When Co₂Cu₅ (100) in No. 12 (film 8.2 angstroms in thickness) is calculated with HSE12s, the net magnetic moment is 0.6 μB/atom.
When Cl substituting for Br (site 3 of 5) in Li4CuBr5 in R3m (1 in 15) is calculated with HSE06, the theoretical widest gap near the Fermi level is 3.402 eV and the theoretical gap between filled and empty levels is 3.402 eV.
We ran r2SCAN on Mg₃La₄Sc (110) in No. 123 (film 11.0 angstroms in thickness) and found that its density of states within about 0.2 eV of the Fermi level is 1.193 states/eV per atom.
When substitutional zinc on the copper site in Cu₃VSe₄ in No. 215 (on 1 of 12 sublattice sites) is calculated with r²SCAN+rVV10, the net spin moment of the cell is 1 μB and the largest spin moment on one atom is 0.715 μB.
When HgGa₄As₄Se in No. 160 is calculated with HSE06, the theoretical widest gap near the Fermi level is 0.951 eV and the theoretical gap between filled and empty levels is 0.951 eV.
We ran r²SCAN+SOC on the (010) surface of Sr2PdIn2 in C2/m (8.8 Å film) and found that its theoretical band gap is 0.0 eV.
We ran PBEsol on Sc₂AgGa₂ in No. 12 and found that its density of states within about 0.4 eV of the Fermi level is 0.669 states/eV per atom.
We ran r2SCAN on IrNi (100) in No. 141 (film 5.4 angstroms in thickness) and found that its density of states within about 0.2 eV of the Fermi level is 1.526 states/eV per atom.